Simulation summary

rhombohedral Y2GaInN4 (#160), +1.2% uniaxial deformation along [11-20]
functional: HSE
theoretical lowest direct band-gap energy E_dir: 1.675 eV

hexagonal In2PtIrMg4 (#187)
functional: DFT-LDA
electronic DOS in a window of about ±0.2 eV centered on the Fermi energy: 0.515 states/eV per atom

CaGe2Te3 (Immm)
functional: HLE17
harmonic mean of the directional hole effective masses: 0.151 mₑ

tetragonal Ga2Ir2Gd (#139)
functional: GGA-PBEsol
remark: without LO-TO splitting
highest optical phonon frequency at Γ: 269 cm-1